Calculated properties

According to ωB97M-V//r²SCAN+rVV10, the reaction O-Hf(OMe)3* + H2O → O-Hf(OH)(OMe)2* + MeOH (co-reactant's ligand exchange; following O-H* + Hf(OMe)4 → O-Hf(OMe)3* + MeOH; the grafted Hf is bonded to one O and one OH of the surface) on α-cristobalite SiO₂(101) terminated by 4.9 non-geminal single silanol groups per nm² (lateral cell area of 1.63 nm²) (remark: not checked against measurements) has an adsorption energy before reaction (negative if bound) of -0.89 eV, a reaction energy after desorption of the gaseous product, relative to the separated reactants of 0.03 eV, an E_rxn with the gaseous product still adsorbed, relative to the separated reactants of -0.81 eV and a desorption energy of the gaseous product of 0.84 eV. According to transition-state theory on HSE06-D3(BJ)//r²SCAN+rVV10, the reaction N-H* + HfCp(OMe)3 → N-Hf(C5H5)(OMe)2* + MeOH (HfCp(OMe)3 = (cyclopentadienyl)trimethoxohafnium) on AlN(0001), with NH2 on three in four of the top Al atoms and NH3 on the rest (1.00 nm² cell, gas at 10 Pa) (remark: r2SCAN+rVV10 missed its lab check on sticking probabilities; a lower path may exist; the polar slab has an unscreened field) has an Arrhenius activation energy of the surface reaction starting from the adsorbed state at 250 °C of 1.19 eV, a log10 of the rate constant from the adsorbed state in s⁻¹ at 250 °C of -0.3, a log kb (base 10, backward reaction, s⁻¹) at 250 °C of 6.2 and a log10 of the probability of reaction per gas-surface collision at 250 °C of -14.1. According to HSE06, interstitial nickel diffusion in ferroelectric orthorhombic hafnium(IV) oxide (path: the lowest for long-range travel along one line, charge +2) (remark: the supercell may bias an open shell's anisotropy; not checked against measurements) has a ΔP_min, lowest principal value of the transition-state elastic dipole tensor less the orientational average of the ground-state one (P > 0 for expansion) of -12.3 eV, a middle eigenvalue of ΔP = P_saddle − ⟨P_ground state⟩, with ⟨ ⟩ the average over orientations (positive for lattice expansion) of -2.0 eV and a largest principal value of the saddle-point elastic dipole tensor relative to the orientationally averaged ground-state dipole tensor (positive for lattice expansion) of 12.6 eV. At the TASK on r²SCAN geometries level, Si-doped β-Ga₂O₃ (C2/m, 8.33% of Ga sites substituted, 3.2×10²¹ cm⁻³) (neutral impurity under periodic boundary conditions, site surrounded by 4 O, cell held at the undoped r2SCAN lattice, without spin-orbit coupling) (remark: not checked against measurements) shows a doped-to-undoped band velocity ratio at the Fermi surface, corrected for supercell band folding of 0.98, a retained spectral weight (unfolded band, Fermi surface) of 95 %, a Si-projected weight of the band at EF of 1.4 % and a band weight on replaced host atom (undoped, at FS) of 4.0 %. According to r²SCAN with semicore states, an In atom (bonded to 5 O at 2.05 to 2.28 Å) in amorphous In-Ga-Zn oxide (In:Ga:Zn = 3:1:1) (defect-free, quenched sample 3) (remark: such values missed their lab check, which had only other elements; a learned potential made the glass; the sign means little, as η is near 1) has a ¹¹⁵In quadrupole coupling C_Q (eQV_zz/h) of -257 MHz. According to HSE06 on r²SCAN geometries, a Ga atom (neighbours O at 1.82, 1.85 and 1.87 Å; nearest metal Zn at 2.81 Å; 1.49 Å from the defect) with the most spin in its sphere at an O vacancy (charge +1; the missing O was bonded to 1 In, 1 Ga and 1 Zn; nearest metals Ga at 1.5 Å, Zn at 2.0 Å, In at 2.4 Å, Zn at 3.0 Å and In at 3.6 Å) in a-InGaZnO₄ at a low density of 5.24 g/cm³ (remark: not checked against measurements; a learned potential made the glass; this method's Ga and In couplings were 30 to 70% too small in two measured radicals; the isotropic part lacks core polarization; this form is never the stable one in HSE06) has an isotropic component of the ⁶⁹Ga hyperfine coupling tensor of 1586 MHz, a principal value of A(⁶⁹Ga) with the smallest magnitude of 1517 MHz, an intermediate-magnitude ⁶⁹Ga A-tensor principal component of 1519 MHz and a largest-magnitude principal value of the ⁶⁹Ga hyperfine tensor of 1723 MHz. According to PBEsol on r²SCAN geometries, Sn migration by the vacancy mechanism in CuAl2 [I4/mcm] (on Al's site, paired with a vacancy of Al) (remark: not checked against measurements) has an impurity–vacancy binding energy (positive if attractive) of 0.25 eV. At the transition-state theory on rev-vdW-DF2//r²SCAN+rVV10 level, tetrakis(dimethylamido)zirconium adsorbed on Cu(111) (clean surface) (slab cell with a surface area of 0.88 nm²) (remark: this method missed its lab check on desorption; crowded by its periodic images) shows an Ea(molecular desorption, 250 °C) in the Arrhenius rate law of 1.36 eV, a log10[k_des,mol (s⁻¹)] at 150 °C of 6.3, a log10[k_des,mol (s⁻¹)] at 250 °C of 9.4, a log10[k_des,mol (s⁻¹)] at 350 °C of 11.5 and a log10[k_des,mol (s⁻¹)] at 450 °C of 13.0. According to harmonic transition-state theory on RPBE//rev-vdW-DF2, *CH₃C(C)C(C)CH₃ + *O → *CH₃C(C)C(C)CH₂ + *OH on Ru(0001) has a log10 of the forward rate constant in site⁻¹ s⁻¹ at 200 °C and unit coverages of -2.6, a log10 of the forward rate constant in site⁻¹ s⁻¹ at 300 °C and unit coverages of 0.1, a log10 of the forward rate constant in site⁻¹ s⁻¹ at 400 °C and unit coverages of 2.0 and a log10 of the reverse rate coefficient in s⁻¹ per surface site at 300 °C, for unit coverages of the reacting species of 7.0. At the r²SCAN+rVV10 level, the reaction Si-O + HF → Si-F + H-O of one molecule with one Si-O bond in amorphous SiOCN (hydrogen content 11 at.%, cell composition Si₄₀O₄₀N₁₈C₁₀H₁₄) (TS, one typical site with d(Si–O) = 1.62 Å and ∠Si–O–Si = 120° before reaction, attacked Si bound to 3 O + 1 N, leaving O to 2 Si) (remark: the glass is a bond-switching model; the attacked bond doesn't fully break; a higher saddle may lie on the way) shows a q_Bader(attacked Si) of 3.22 e, a Bader charge of the leaving oxygen of -1.57 e, a net Bader charge on the reacting molecule's F of -0.81 e and a Bader charge of the transferred hydrogen of 0.70 e. According to r²SCAN, a single F-for-O substitution in an amorphous oxide with cation composition In:Ga:Zn = 2:1:2 (charge -1, as a fluoride ion, with two electrons trapped near it, with F bonded to Ga at 2.03 Å, Zn at 2.07 Å, Zn at 2.45 Å) (remark: a learned potential made the glass; in a larger cell the conduction band may take its electrons) has a highest harmonic wavenumber of the defect with the host atoms frozen of 318 1/cm and a net Bader charge of that fluorine atom of -0.81 e. According to GGA-PBEsol, Al on the Si site at the (131) twin boundary in C54 TiSi₂ (one solute atom per 0.73 nm², Miller indices for the setting with short a, intermediate b and long c) (remark: not checked against measurements) has a minimum segregation energy over all sites, relative to a substitutional site in bulk TiSi₂ (negative if bound) of -0.26 eV. As measured, PtSi (Pnma) has a work function of 5.4 eV (approximate mid-value of reported values). According to RPBE//rev-vdW-DF2, the (001) surface of PtSi [Pnma] (outer planes as cut: Pt/Pt/Si/Si at depths of 0.0/0.7/1.3/2.3 Å, axes: 5.7 × 3.6 × 6.0 Å) (remark: not checked against measurements) has a vacuum work function of 4.80 eV. At the r²SCAN-D4//ωB97X-D3(BJ) level, the reaction GeOF(g) + e⁻ → GeF⁺(g) + O(g) + 2e⁻ (remark: not checked against measurements) shows a thermodynamic threshold (T = 0 K) of 11.91 eV. At the HSE06 on r²SCAN geometries level, an In atom (bonded to 5 O at 2.02 to 2.36 Å) in amorphous 5:1:3 indium-gallium-zinc oxide (pristine, quenched model 3) (remark: such values missed their lab check, which had only other elements; a learned potential made the glass) shows a ¹¹⁵In quadrupole coupling C_Q (eQV_zz/h) of 212 MHz. At the r²SCAN on r²SCAN+rVV10 geometries level, the reaction Si-CH3 + H2 → Si-H + CH4 of one molecule with one Si-CH3 bond in organosilica glass (SiCOH) with equimolar CH3 and Si (model composition Si₂₂C₂₂O₃₃H₆₆) (scission of one 1.86 Å bond chosen for its low-lying transition state, with 2 O and 2 C around the attacked silicon and 3 H and 1 Si around the leaving carbon, whose other bonds lie 110°, 111° and 112° from it) (remark: the same calculation in r2SCAN+rVV10 missed its lab check on reaction energies; the glass is a bond-switching model) shows a ΔE_rxn (vs. free molecule + empty glass, by-product removed to the gas phase, negative = favourable) of -0.18 eV. At the HSE06 on r²SCAN+rVV10 geometries level, titanium-doped ZrO₂ in the polar Pca2_1 phase, Ti on 6.25% of cation sites (lattice-matched to the polar phase's (001) plane under +1% biaxial strain, own minimum-energy orientation, cation disorder from a single Zr₃₀Ti₂O₆₄ SQS) (remark: not checked against measurements) shows a ΔE_HOMO relative to the polar Pca2_1 film, aligned at the anions of -0.01 eV and a CBM relative to the polar Pca21 film's CBM, anion-aligned of 0.00 eV. According to rev-vdW-DF2, F in place of one Si atom 0.6 Å below the Si-terminated hexagonal MoSi2(10-11) surface (F relaxes off the site) (remark: this method missed its lab check on pure metals; metastable, as a structure with a displaced host atom lies over 1 eV lower) has a substitution energy ΔE_sub (F source: HF gas minus 0.5 H₂, Si sink: solid Si) of 0.33 eV and an energy of the impurity at this site relative to the same kind of site 4.5 Å deep (negative means more stable here) of -2.88 eV. At the ωB97X-D3(BJ) level, gaseous AsH(iPr) (name: hydrido(isopropyl)arsenic) shows an As(center)–H(ligand) distance of 1.526 Å, an As(center)–C(ligand) distance of 1.972 Å and an angle subtended at As by C and H of 93 degrees. At the DD-PBE0 on HSE06 geometries level, a vacancy of Zr in monoclinic ZrO2 [P21/c] (charge -1, spin 1/2, about C1 symmetry, nucleus: Zr with 7 O at 2.03 to 2.29 Å, 3.13 Å from the atom with the most spin) (remark: the state is in doubt) shows a quadrupolar coupling constant of ⁹¹Zr of 21.4 MHz and a net spin within the atom's Voronoi cell of 0.002 electrons. At the r²SCAN level, a Ga atom (neighbours O at 1.88, 1.89, 1.89 and 1.90 Å; nearest metal Ga at 2.96 Å; 2.02 Å from the defect) at an O vacancy holding one H (charge 0; as H on metal; the missing O was bonded to 3 Ga; nearest metals Ga at 1.7 Å, Ga at 1.8 Å, Ga at 2.0 Å, Ga at 3.2 Å and Ga at 3.5 Å) in amorphous Ga-Zn oxide (Ga:Zn = 5:1) (remark: not checked against measurements; a learned potential made the glass; this method's Ga and In couplings were 30 to 70% too small in two measured radicals; the isotropic part lacks core polarization; this form is never the stable one in HSE06) shows an isotropic component of the ⁶⁹Ga hyperfine coupling tensor of 559 MHz, a principal value of A(⁶⁹Ga) with the smallest magnitude of 540 MHz, an intermediate-magnitude ⁶⁹Ga A-tensor principal component of 542 MHz and a largest-magnitude principal value of the ⁶⁹Ga hyperfine tensor of 597 MHz. At the r²SCAN + T-matrix and Boltzmann transport level, tantalum substituting for carbon in zinc-blende carborundum (charge state +3, off-site Ta (interstitial–vacancy-like), free-carrier scattering neglected, defect concentration 1×10²⁰ cm⁻³) (remark: this method missed its lab check on dopants that give free carriers) shows a ⟨τph-def⁻¹⟩ at 2 THz (mass difference only) of 3.8 ns⁻¹, a ⟨τph-def⁻¹⟩ at 3 THz (mass difference only) of 47 ns⁻¹, a ⟨τph-def⁻¹⟩ at 4 THz (mass difference only) of 680 ns⁻¹, a ⟨τph-def⁻¹⟩ at 6 THz (mass difference only) of 140 ns⁻¹, a ⟨τph-def⁻¹⟩ at 8 THz (mass difference only) of 67 ns⁻¹ and a ⟨τph-def⁻¹⟩ at 12 THz (mass difference only) of 78 ns⁻¹. At the RPBE-D3//r²SCAN+rVV10 level, HfCp2Me2 adsorbed on β-Si3N4(0001) with 6.0 F and 6.0 NH per nm² (associative (non-dissociative) adsorption at 0.67 nm⁻²) (remark: not checked against measurements; at best metastable, as a reacted form is lower in r2SCAN+rVV10) shows a binding energy to the surface (negative if bound) of -0.56 eV. According to GGA-PBEsol, Ag segregant at the Ti-terminated Mo(110)/TiN(111) coincidence interface (solute coverage 1 atom per 0.98 nm², 14:13 coincidence cell, 0.8° rotation, TiN strained 0.2% and -2.7%) (remark: the same calculation in r2SCAN missed its lab check; an idealized interface, with no sites tried inside the TiN) has a Rice-Wang change in work of separation per solute atom, solute on the Mo fracture surface (negative if embrittling) of -0.90 eV.